DFT results

r2SCAN gives LaSi3N5 (space group P212121) a formation energy of -1.48 eV atom⁻¹.
PBEsol predicts that MoTc2Ga (space group Fm-3m, #225) has a bulk elastic modulus of 267 GPa.
r2SCAN+rVV10 predicts that P4S6 (space group F-43m, #216) has a shear modulus of 7 GPa and a Young modulus of 18 GPa.
Meep, on r2SCAN with the gap of HSE06 predicts that LiSrAlSb2 (space group P2/m, #10) has a wire-grid PER at 365 nm of 42.5 dB and an optical transmission through the wire-grid polarizer (WGP) at 365 nm of 60 %.